First-principles data

monoclinic TlHSe (space group Pm, no. 6) was studied in r²SCAN+rVV10, where its V/N equals 23.2 Å³ per atom.
WRu2Cu (space group P4/mmm) was studied in PBEsol (remark: without LO-TO splitting), where its top zone-centre optical mode equals 240 cm⁻¹.
Ta4CoP (space group I422) was studied in PBEsol (remark: doubtful), where its phonon-limited basal-plane resistivity at 300 K equals 86.50 micro-ohm cm, its phonon-induced electrical resistivity in the c direction at 300 K equals 72.78 micro-ohm cm, its λe-ph equals 0.159 and its mean free path of electrons at 300 K equals 6.200 nm.
Within r²SCAN+D4, orthorhombic ordered In0.25Al0.75Sb (space group Pmm2, no. 25) (+1.6% uniaxial strain parallel to [100]) is found to have a static relative permittivity of 12.6.